Calculated properties

formula	symmetry	case	method	remark	result
reaction CoCp(CO)2* → Co(cyclo[CCHCHCHCH])(CO)2* + H* on Co/Si-terminated CoSi(100) precovered with 20.5 Co per nm²	-	periodic surface cell of 1.56 square nanometres	harmonic transition-state theory on r2SCAN+rVV10//rev-vdW-DF2	the same calculation in rev-vdW-DF2 missed its lab check on clean surfaces' barriers; the energy of spin polarization is rev-vdW-DF2's; the slab's lower magnetic state isn't used; may be too fast, as any rise to the separated fragments isn't counted	common logarithm of the reaction probability per molecule striking the surface from the gas at 300 °C 0.0
amorphous In-Ga-Zn oxide (In:Ga:Zn = 3:2:1)	-	O atom (bonded to 4 In; 2.68 Å from the defect) at an O vacancy with one H 2.8 Å away (charge -1; as H on metal; the missing O was bonded to 4 In; the metals nearest to the vacant site are In at 1.7 Å, In at 2.0 Å, In at 2.2 Å, In at 2.4 Å and Ga at 3.4 Å)	DFT (r2SCAN)	such values missed their lab check; a learned potential made the glass; it may ionize in a larger cell; metals trap two of the electrons, and in HSE06 such forms are almost never as stable as charge +1	C_Q(¹⁷O) 2.87 MHz; quadrupolar asymmetry 0.25
rutile TiO2	-	Os at the Ti position (Os_Ti), charge +3, spin 1/2, about D2h symmetry, nucleus: Os with 6 O at 1.84 to 1.88 Å, part of the defect and with the most spin	DD-PBE0 on HSE06 geometries	transition-metal guests' couplings missed their lab check; the orbital term is left out, and may be large; the isotropic part lacks core polarization	b(¹⁸⁹Os) (with A∥ = a + 2b) -78.7 MHz
reaction MoH2Cp2* → MoHCp2* + H* on Mo(110) precovered with 11.4 O per nm²	-	periodic surface cell of 1.75 square nanometres	RPBE//rev-vdW-DF2	the layer has a lower arrangement that the search missed; the barrier may be far too high, as the path may not begin at the reactant's lowest pose; the layer rearranges into a higher form than its reference, and a lower one may exist; only an estimate, as no saddle converged	transition-state energy relative to the gas-phase reactant 1.14 eV; difference in gas-referenced transition-state energy between the covered and clean surfaces (covered − clean) 3.33 eV
α-AlF3(01-12) at its sixfold site	-	reaction Al(acac)* + F* + Sn(acac)2(g) → Al(acac)2* + SnF(acac)(g) at a top Al atom (originally bonded to 6 F), 1.92 nm² cell	HSE06-D3(BJ)//r2SCAN+rVV10	not checked against measurements; a state may be metastable	energy change on ligand uptake -0.12 eV
sapphire (Al2O3)	-	Zn at the Al position adjacent to the H interstitial (Zn_Al–H_i), net magnetization 0 μB (q = 0), 1 μB (q = -1), metastable geometry for q = -1	DFT (r2SCAN)	one charge is never the lowest (negative U); one vibration describes it poorly; such values missed their lab check	Huang–Rhys factor on the q = 0 potential energy surface, starting from the q = -1 structure 39; ħΩ (charge 0, 0/-1 configuration coordinate) 111 meV; ħΩ (charge -1, 0/-1 configuration coordinate) 59 meV; luminescence band width at 0 K for capture of a hole by the defect with charge -1 0.64 eV
beta-Si3N4	P63/m	Mg on Si's site next to Ti on Si's site, in its lowest form at each charge	hybrid DFT (HSE06)	not checked against measurements	relaxation volume ΔV_rel of the -2 charge state, Fermi energy at the valence band edge 16.9 Å^3; relaxation volume in charge state -2 with the Fermi level at the conduction band minimum 12.4 Å^3; gradient of formation energy against tensile biaxial strain, (001) plane, charge -2, p-type limit (EF at VBM) -311 meV/%; strain sensitivity of the defect formation energy under [100] uniaxial tensile stress, signed minimum over orientations (q = -2, Fermi level at VBM) -111 meV/%; max. dE_f/dε over orientations (uniaxial stress ∥ [100], tensile ε > 0, q = -2, EF = E_VBM) -62 meV/%
TaN(100) (cubic, clean, distorted)	-	N atom (bonded to 2 C and Si, and to Ta of the surface; one of 2 alike) of intact adsorbed SiH(NMe2)3, θ = 0.65 nm⁻²	r2SCAN ΔSCF on r2SCAN+rVV10 geometries	its lab check passed, but had no case like this; the thin slab distorts; the surface is metastable, as it has a lower form; the slab is probably too thin, so it may be 0.4 eV off; the hole is probably overscreened in this small cell	N 1s core-level binding energy (CLBE, Fermi-level reference, aligned to one measured peak) 399.54 eV; binding energy offset of the nitrogen 1s photoemission peak from the substrate's own peak 1.11 eV; relaxation contribution to the N 1s chemical shift with respect to the substrate peak 1.32 eV
elementary step MoOCl4* + SiCl3* → MoOCl3* + SiCl4* on Si-terminated Mo5Si3(110)	-	-	RPBE//rev-vdW-DF2	this method puts whole depositions too far uphill; a bond is so stretched that an adsorbate may be little more than its pieces	ΔE_rxn (species adsorbed separately) -0.35 eV
amorphous InZnO_x (In/Zn = 1/3)	-	In atom (bonded to 4 O; to 5 O without the defect; 2.23 Å from the defect) at an O vacancy (charge 0; the missing O was bonded to 2 In and 2 Zn; nearest metals Zn at 1.8 Å, In at 2.2 Å, In at 2.2 Å, Zn at 2.4 Å and Zn at 3.1 Å)	DFT (r2SCAN)	not checked against measurements; a learned potential made the glass; it may ionize in a larger cell; with the core hole its sign may differ	In 1s binding energy shift in the initial-state approximation, relative to the In mean in the pristine film 0.34 eV; initial-state In 1s core-level shift (CLS) from the same atom's binding energy in the pristine structure 0.25 eV
the reaction Rh(C2H4)2(Cp)* → Rh(C2H4)2* + (Cp)* on Rh(211) precovered with 1.7 (Cp) per nm²	-	1.78 nm² cell	harmonic transition-state theory on RPBE//rev-vdW-DF2	the layer rearranges into a higher form than its reference, and a lower one may exist; an adsorbate's ring lies on the surface, and has nearly left its metal; an adsorbed state may be short-lived; the saddle has no imaginary mode on a rigid slab; the search may have missed a lower arrangement of the layer; the saddle is mainly another motion than the bond's breaking; may be too fast, as any rise to the separated fragments isn't counted; the reactant is unbound in this method, so this means little	log10 kf(200 °C) in s⁻¹ 13.0; log10 kf(300 °C) in s⁻¹ 13.1; log10 kf(400 °C) in s⁻¹ 13.1
wurtzite BeO	-	B at the Be position (B_Be), total spin moment of 0 μB in the -1 charge state and 1 μB in the -2 charge state	DD-r2SCAN	it has rearranged away from the named sites; one charge is never the lowest (negative U); from an extrapolated curve; such values missed their lab check	Franck–Condon energy EFC in final charge state -2, from the ground-state geometry of initial charge state -1 4.46 eV
amorphous GaZnO_x (Ga/Zn = 2/1)	-	Ga atom (neighbours O at 1.83, 1.85 and 1.94 Å; nearest metal Zn at 2.84 Å; 1.85 Å from the defect) with the most spin in its sphere at an O vacancy (charge +1; the missing O was bonded to 2 Ga and 1 Zn; nearest metals Ga at 1.9 Å, Zn at 2.5 Å, Zn at 2.9 Å, Ga at 3.2 Å and Ga at 3.5 Å)	LAK on r2SCAN geometries	a learned potential made the glass; this form is never the stable one in HSE06	s-orbital spin population in the atom's PAW sphere 0.142 electrons; α minus β p-electron population in the atom's PAW sphere 0.102 electrons; d spin density integrated over the atom's PAW sphere 0.003 electrons
solution-phase equilibrium [Pd(C5H7O2)(H2O)2]⁺ ⇄ [Pd(C5H7O2)(OH)(H2O)] + H⁺ (solvent: water)	-	ligand, in any protonation state: acetylacetonate	PBE0-D3(BJ)/SMD//B3LYP-D4 with no outer waters and a literature proton hydration energy	the same calculation in ωB97M-V/SMD missed its lab check; the method's mean absolute error on like measurements is 4.1 log units; a structure keeps a stray imaginary mode	−log₁₀ Ka (T = 25 °C) 5.9
V_O–2H complex near the o-Hf0.5Zr0.5O2(100)/a-Al2O3 interface	-	0.7 angstroms inside the Al2O3 (amorphous) from interface 1	TASK	one site in one model; the same calculation in HSE06 missed its lab check	position of the +2/0 level above the valence-band top of orthorhombic Hf0.5Zr0.5O2 3.23 eV
4H-SiC	-	Sc at the Si position adjacent to the C self-interstitial (Sc_Si–C_i), lowest-energy structure taken separately for each charge	DFT (r2SCAN)	not checked against measurements	relaxation volume ΔV_rel of the 0 charge state 19.7 Å^3; rate of change of formation energy with (001) in-plane biaxial tensile strain at charge 0 -720 meV/%; minimum ∂E_form/∂ε over orientations, uniaxial tension along [100] with lateral relaxation, charge state 0 -336 meV/%; strain derivative of the defect formation energy for uniaxial stress along [100] (tensile strain positive), charge state 0, maximum over defect orientations -192 meV/%
amorphous Ga2O3	-	Ga atom (bonded to 4 O; 3.67 Å from the defect) at an O vacancy with one H 2.4 Å away (charge -1; as H on metal; the missing O was bonded to 4 Ga; the metals nearest to the vacant site are Ga at 1.2 Å, Ga at 1.5 Å, Ga at 3.2 Å, Ga at 3.4 Å and Ga at 3.4 Å)	DFT (r2SCAN)	not checked against measurements; a learned potential made the glass; metals trap two of the electrons; without the cell's charged background, about 0.2 eV higher per unit of positive charge; with the core hole its sign may differ	Ga 1s binding energy shift in the initial-state approximation, relative to the Ga mean in the pristine film -0.22 eV; initial-state Ga 1s core-level shift (CLS) from the same atom's binding energy in the pristine structure -0.04 eV
bare Si(100)-p(2×2) surface with asymmetric dimers	-	one impact of a neutral 25 eV C atom, incidence: normal, aim offset: 0.1 Å from the highest Si, impact parameters: 0.10 Å (Si, top) and 1.82 Å (Si, 1.4 Å below top), slab: 0 K, depth origin: highest host atom (negative = above)	r2SCAN molecular dynamics	one trajectory, not a mean	ΔPE at 0.4 fs -0.30 eV; ΔPE at 3.6 fs -0.81 eV; ΔPE at 6.6 fs -2.00 eV; ΔPE at 9.6 fs -2.03 eV; ΔPE at 13.2 fs 17.11 eV; ΔPE at 15.1 fs 6.15 eV
amorphous In-Ga oxide (In:Ga = 2:1)	-	In atom (bonded to 6 O; 3.19 Å from the defect) at an O vacancy holding two H (charge +2; as one H on metal and a hydroxyl; the missing O was bonded to 1 In and 2 Ga; nearest metals Ga at 2.0 Å, Ga at 2.1 Å, In at 2.4 Å, In at 3.0 Å and Ga at 3.7 Å)	HSE06 on r2SCAN geometries	such values missed their lab check, which had only other elements; a learned potential made the glass; the sign means little, as η is near 1	indium-115 quadrupolar coupling C_Q 279 MHz
α-cristobalite SiO2(101) surface with 4.9 single silanol groups per nm²	-	band of the Si-O stretch of OH bonded to Si (mixed with the bend of OH bonded to Si; the lower in wavenumber of 2 such; one mode per cell) at the reacting site before the step O-HfCl2(OH)* + H2O → O-HfCl(OH)2* + HCl (earlier: HfCl4 binds at O-H and loses Cl as HCl, then H2O replaces the grafted group's Cl with OH, releasing HCl), slab model with a cell area of 1.6 nm²	DFT (PBEsol)	not checked against measurements; rough, from few k-points	infrared band strength per cell, summed over the two in-plane axes 43 km/mol
aqueous-phase reaction of F⁻ with SiF3-SiH2SiH3 (Si cluster model) that breaks the Si-Si bond	-	3 additional explicit water molecules, 1 M etchant, associative mechanism	r2SCAN-D4/SMD//B3LYP-D4	this method missed its lab check	ΔG of the first intermediate (adduct) vs. separated reactants at 25 °C -28.1 kJ mol⁻¹; Gibbs energy at 25 °C of the second transition state, where the silicon–oxygen bond forms, referenced to infinitely separated reactants -6.5 kJ mol⁻¹; G(INT2, adduct) − G(separated reactants) at 25 °C -14.3 kJ mol⁻¹; G(TS3) − G(separated reactants), Si–Si breaks, 25 °C 34.2 kJ mol⁻¹; Gibbs energy at 25 °C of the third reaction intermediate (bond broken, new group bonded to the center) minus that of the separated reactants 7.9 kJ mol⁻¹; G_rel of the 4th TS (2 hydrogen transfers, 25 °C, zero at separated reactants) 7.1 kJ mol⁻¹
a-In–Ga–Zn–O with cation ratio In:Ga:Zn = 1:4:1	-	O atom (bonded to 2 In, 1 Ga and 1 Zn; 3.26 Å from the defect) at interstitial H (charge -1; as a hydroxyl; nearest metals Ga at 2.5 Å, In at 2.7 Å, In at 2.8 Å, In at 3.2 Å and Ga at 3.2 Å)	DFT (r2SCAN)	such values missed their lab check; a learned potential made the glass; metals trap two of the electrons, and in HSE06 such forms are almost never as stable as charge +1	C_Q(¹⁷O) -3.04 MHz; quadrupolar asymmetry 0.58
Ga-doped m-Hf0.25Zr0.75O2 (P21/c), 12.5 cat% Ga, with 3.12% compensating O vacancies	-	stress-free, Zr21Hf7Ga4O62 SQS supercell, one configuration	hybrid DFT (HSE06)	not checked against measurements	shortest edge length of the pseudo-cubic unit cell 5.122 Å; intermediate pseudo-cubic cell parameter 5.151 Å; longest edge of the pseudocubic cell 5.307 Å
reaction MoCp2* → Mo(Cp)* + (Cp)* on Si-terminated hexagonal MoSi2(10-11)	-	-	RPBE//rev-vdW-DF2	this method puts whole depositions too far uphill; the surface itself rearranges	ΔE_rxn (species adsorbed separately) -0.61 eV
Ge–Si bond cleavage in GeH2F-SiH3 (a cluster model of SiGe) by F⁻ in aqueous solution	-	reactants plus 3 explicit H2O, etchant conc. 1 M, direct non-adduct route	r2SCAN-D4/SMD//B3LYP-D4	this method missed its lab check; the change with temperature is unreliable; ωB97M-V's barriers for Ge and SiGe are far above those from measured etch rates	common logarithm of the transition-state theory (TST) rate per bond per second in 1 molar etchant at 80 °C -9.7
gaseous SnCl2(NEtMe)	-	name: dichloro(ethylmethylamido)tin	G0W0@ωB97X-D3(BJ)//ωB97X-D3(BJ)	not checked against measurements	binding energy of occupied level 1, counted from the highest, with levels of like energy grouped 8.9 eV; binding energy of occupied level 2, counted from the highest, with levels of like energy grouped 10.5 eV; binding energy of occupied level 3, counted from the highest, with levels of like energy grouped 10.5 eV; binding energy of occupied level 4, counted from the highest, with levels of like energy grouped 10.8 eV; binding energy of occupied level 5, counted from the highest, with levels of like energy grouped 11.1 eV; binding energy of occupied level 6, counted from the highest, with levels of like energy grouped 11.2 eV
aqueous [Pb(C6H6O7)(H2O)5]	-	distorted pentagonal pyramidal, singlet, ligand bound by 1 carboxyl O, protonated at alcohol O and carboxyl O; ligand, in any protonation state: citrate	ωB97M-V/SMD//B3LYP-D4 with no outer waters	-	intrinsic atomic orbital (IAO) charge of the Pb atom 1.29 e; summed intrinsic-atomic-orbital charge over the citrate ligand -1.53 e; mean IAO charge of the aqua ligands 0.05 e; net atomic charge of the most positive H from IAO population analysis 0.419 e
Al(CH3CH(CH2)CH3)2(Me-amd) adsorbed on Al/Ru-terminated RuAl(110)	-	Me-amd: N,N'-dimethylacetamidinate	optB88-vdW//rev-vdW-DF2	the same calculation in rev-vdW-DF2 missed its lab check	Ead (negative = bound) -2.59 eV; formation energy referenced to solid Al and gas-phase CH4, NH3 and H2 5.51 eV
N vacancy with 2 H atoms added near the interface between Al2O3 and Al0.25Ga0.75N(0001)	-	d = 1.5 Å into Al0.25Ga0.75N, interface 1: Ga-polar Al0.25Ga0.75N(0001)/Al2O3	hybrid DFT (HSE06)	one site in one model; the passivant doesn't stay bonded at the defect; the defect moves or rebonds away from this site; its depth differs with its charge; this method missed its lab check	isotropic hyperfine coupling constant A_iso of the 69Ga nucleus with the most spin density, charge state +4 2767.2 MHz
periodically repeated stack of (100)-oriented TiO2 and HfO2 layers on a common anatase lattice	-	2 and 1 cation planes in turn, stress-free, space group Imma, the ideal anatase cell's axes, single domain at 0 K and fixed strain	DFT (PBEsol)	the same calculation in r2SCAN+rVV10 missed its lab check; functionals give different space groups	relative permittivity perpendicular to the layers, evaluated between ±1 MV/cm 51.5; polarization change ΔP⊥ under 1 MV/cm applied normal to the layers 4.47 μC/cm²; volumetric energy density on charging to 1 MV cm⁻¹ perpendicular to the layer planes 2.20 J/cm³
clean (110) surface of AlAs	-	reaction GaCl(g) → GaCl* (adsorption of a growth species), computational cell spanning 1.36 nm^2	RPBE//r2SCAN+rVV10	not checked against measurements	adsorption energy, negative values indicate binding -0.84 eV
hydroxylated m-ZrO2 (-111) facet with 4.5 bridging OH groups per nm²	-	ordered monolayer of the silanetriol C18H40O3Si (O-H* + R-Si(OH)3 → O-Si(OH)2R* + H2O, R = octadecyl), 2.25 molecules/nm², 1 per cell	r2SCAN+rVV10 on rev-vdW-DF2 geometries	this kind of calculation missed its lab check; such changes were mostly too negative; the silanes aren't cross-linked; protons moved, so the layer isn't quite the equation's product; includes a rearrangement of the surface	work function shift ΔΦ on coating (vacuum-level step, excluding band bending) -0.61 eV